| compound | symmetry | case | method | remark | result |
|---|---|---|---|---|---|
| ruthenium metal | #194 | strained along the (11-20) plane normal, no lateral cell relaxation | r2SCAN | - | longitudinal elastic constant CL in the small-strain limit 603 GPa |
| bare Au(111) | - | ordered monolayer of the thiol C8H18S (R-SH → RS* + ½ H2, R = octyl), 5.49 molecules per nm², 2 per cell | r2SCAN+rVV10 on rev-vdW-DF2 geometries | this kind of calculation missed its lab check; without the metal adatoms that real thiolates bind; such changes were mostly too negative; without the herringbone reconstruction | ΔΦ -1.34 eV |
| rutile SnO2 | P42/mnm | Au on Sn's site | r2SCAN with HSE06 band edges | a further charge may be stable | highest stable charge state 1 e; minimum stable charge state 0.00 e |
| the reaction SiF2N(CH3)2* → SiFN(CH3)2* + F* on Si-terminated NbSi2(10-12) | - | - | harmonic transition-state theory on optB88-vdW//rev-vdW-DF2 | the same calculation in rev-vdW-DF2 missed its lab check on barriers | decadic logarithm of the forward rate coefficient in s⁻¹ at 200 °C 0.8; decadic logarithm of the forward rate coefficient in s⁻¹ at 300 °C 2.9; decadic logarithm of the forward rate coefficient in s⁻¹ at 400 °C 4.3; log10 of the backward rate constant in site⁻¹ s⁻¹ at 300 °C and unit coverages 7.6 |
| Rh2Si | Pnma, No. 62 | Cl substituting for Rh, the 4c Rh site whose nearest neighbor is Si at 2.39 Å | PBEsol + defect scattering theory | not checked against measurements; another form has nearly the same energy | direction-averaged residual resistivity per atomic percent in the dilute limit 61.9 μΩ cm per at.% |
| the gas-phase dissociation Mo(CNMe)⁺ → Mo⁺ + CNMe | - | CNMe: methyl isocyanide | ωB97M-V//ωB97X-D3(BJ) | not checked against measurements | energy of dissociation at 0 K 2.28 eV |
| amorphous Al2O3 with OH (rearranged, 5.4 HF adsorbed per nm²) | - | reaction HF(g) → HF(surface, split or whole), A = 1.11 nm² per surface cell | HSE06//r2SCAN+rVV10 | not checked against measurements; a rebuilt layer, which a real surface needn't reach; one patch of a glass that a learned potential made | mean reaction energy between zero coverage and this coverage -1.20 eV; incremental reaction energy, averaged from 3.6 per nm² up to this coverage -0.99 eV |
| aqueous conversion of [Ta(SO4)(OH)3(H2O)2] (distorted octahedral, singlet, ligand bound by 1 sulfuryl O) to [Ta(SO4)(OH)3(H2O)] (octahedral, singlet, ligand bound by 2 sulfuryl O) | - | balanced by liquid water; ligand, in any protonation state: sulfate | ωB97M-V/SMD//B3LYP-D4 with no outer waters | not checked against measurements | standard Gibbs energy change at 25 °C 4.8 kJ mol⁻¹ |